Simulation summary

bare Mo(110) surface relative to amorphous SiO<sub>2</sub> with 4.1 OH nm⁻², initial uptake of tricarbonyl(trimethylenemethane)ruthenium after the inhibitor pyridine (100 Pa; a full layer wherever it stays), precursor at 10 Pa | transition-state theory on r2SCAN+rVV10 (no better than guessing on published processes) (remark: this method missed its lab check on sticking probabilities; first steps on ideal surfaces, not a film's selectivity; one patch of a glass that a learned potential made; the limits are for a further step that takes 1 s or no time; the reference surface relaxed to a lower form; the slab has a lower form; this approach missed its lab check on selectivity; uptake on Mo(110) may be too high) | lower bound on log10 of the ratio of uptake rates, Mo(110) to SiO<sub>2</sub>, at 250 °C -15.8 | lower bound on log10 of the ratio of uptake rates, Mo(110) to SiO<sub>2</sub>, at 350 °C -13.5 | maximum log10 ratio of uptake rates, Mo(110) over SiO<sub>2</sub>, at 250 °C (upper bound) -14.3 | maximum log10 ratio of uptake rates, Mo(110) over SiO<sub>2</sub>, at 350 °C (upper bound) -10.2